Simulation summary

Task: estimate the r2SCAN+rVV10 with HSE06 band edges result for R-3m NaInSe2(11-20) on R-3m RbTmS2(10-14), fit 2 (remark: 4f levels left out).
Answer: valence band offset E$_v$(NaInSe$_2$) − E$_v$(RbTmS$_2$) -0.168 eV and conduction band offset E$_c$(NaInSe$_2$) − E$_c$(RbTmS$_2$) -1.57 eV

Q: What does r2SCAN+rVV10 with HSE06 band edges give for MgO(100)/ThOTe(001)?
A: The valence band offset E$_v$(MgO) − E$_v$(ThOTe) is -0.701 eV and the conduction band offset E$_c$(MgO) − E$_c$(ThOTe) is 5.45 eV.

Q: What does r2SCAN+rVV10 with HSE06 band edges give for ZrS$_3$(001)/Y$_2$Ti$_2$O$_7$(110)?
A: The valence band offset E$_v$(ZrS$_3$) − E$_v$(Y$_2$Ti$_2$O$_7$) is 0.128 eV and the conduction band offset E$_c$(ZrS$_3$) − E$_c$(Y$_2$Ti$_2$O$_7$) is -2.41 eV.

Q: What does r2SCAN+rVV10 with HSE06 band edges give for RbYS$_2$(10$\bar{1}$4)/Cu$_2$O(110)?
A: The valence band offset E$_v$(RbYS$_2$) − E$_v$(Cu$_2$O) is -1.10 eV and the conduction band offset E$_c$(RbYS$_2$) − E$_c$(Cu$_2$O) is 0.164 eV.

Q: What does r2SCAN+rVV10 with HSE06 band edges give for MgO(100)/Zn$_2$SnO$_4$(010) [spinel (110)]?
A: The valence band offset E$_v$(MgO) − E$_v$(Zn$_2$SnO$_4$) is -0.660 eV and the conduction band offset E$_c$(MgO) − E$_c$(Zn$_2$SnO$_4$) is 3.22 eV.

Task: estimate the r2SCAN+rVV10 with HSE06 band edges result for monoclinic HfO$_2$(10$\bar{1}$)/Te$_2$O$_5$(001).
Answer: valence band offset E$_v$(HfO$_2$) − E$_v$(Te$_2$O$_5$) 0.0326 eV and conduction band offset E$_c$(HfO$_2$) − E$_c$(Te$_2$O$_5$) 2.36 eV

Q: What does r2SCAN+rVV10 with HSE06 band edges give for Li$_2$Te(110)/YPtSb(110)?
A: The valence band offset E$_v$(Li$_2$Te) − E$_v$(YPtSb) is -2.12 eV and the conduction band offset E$_c$(Li$_2$Te) − E$_c$(YPtSb) is 0.154 eV.

Task: estimate the r2SCAN+rVV10 with HSE06 band edges result for RuSb$_2$(010)/ScAlN$_2$(100) [wurtzite (11-20)].
Answer: valence band offset E$_v$(RuSb$_2$) − E$_v$(ScAlN$_2$) 1.70 eV and conduction band offset E$_c$(RuSb$_2$) − E$_c$(ScAlN$_2$) -1.99 eV

Task: estimate the r2SCAN+rVV10 with HSE06 band edges result for GaAs(110)/PbTe(110).
Answer: valence band offset E$_v$(GaAs) − E$_v$(PbTe) 0.116 eV and conduction band offset E$_c$(GaAs) − E$_c$(PbTe) 1.04 eV

Q: What does r2SCAN+rVV10 with HSE06 band edges give for NaI(100)/Y$_6$WO$_{12}$(11$\bar{2}$0)?
A: The valence band offset E$_v$(NaI) − E$_v$(Y$_6$WO$_{12}$) is 0.509 eV and the conduction band offset E$_c$(NaI) − E$_c$(Y$_6$WO$_{12}$) is 0.560 eV.

Q: What does r2SCAN+rVV10 with HSE06 band edges give for WS$_2$(0001)/hexagonal MoTe$_2$(0001)?
A: The valence band offset E$_v$(WS$_2$) − E$_v$(MoTe$_2$) is -0.0911 eV and the conduction band offset E$_c$(WS$_2$) − E$_c$(MoTe$_2$) is 0.204 eV.

Q: What does r2SCAN+rVV10 with HSE06 band edges give for F-43m BeSe(110) on Pbca HfO2(011)?
A: The valence band offset E$_v$(BeSe) − E$_v$(HfO$_2$) is 3.29 eV and the conduction band offset E$_c$(BeSe) − E$_c$(HfO$_2$) is 0.621 eV.

Q: What does r2SCAN+rVV10 with HSE06 band edges give for CaPtF$_6$(01$\bar{1}$2)/MnPS$_3$(001)?
A: The valence band offset E$_v$(CaPtF$_6$) − E$_v$(MnPS$_3$) is -2.63 eV and the conduction band offset E$_c$(CaPtF$_6$) − E$_c$(MnPS$_3$) is -0.971 eV.

Task: estimate the r2SCAN+rVV10 with HSE06 band edges result for F-43m BeSe(110) on P-4m2 AlInP2(100) [zincblende (110)].
Answer: valence band offset E$_v$(BeSe) − E$_v$(AlInP$_2$) -0.574 eV and conduction band offset E$_c$(BeSe) − E$_c$(AlInP$_2$) 0.575 eV

Q: What does r2SCAN+rVV10 with HSE06 band edges give for BeO(10$\bar{1}$0)/GeSe(100)?
A: The valence band offset E$_v$(BeO) − E$_v$(GeSe) is -3.38 eV and the conduction band offset E$_c$(BeO) − E$_c$(GeSe) is 4.88 eV.

Task: estimate the r2SCAN+rVV10 with HSE06 band edges result for Pnma CaSnO3(010) on F-43m GaP(100), fit 2.
Answer: valence band offset E$_v$(CaSnO$_3$) − E$_v$(GaP) -2.33 eV and conduction band offset E$_c$(CaSnO$_3$) − E$_c$(GaP) -0.335 eV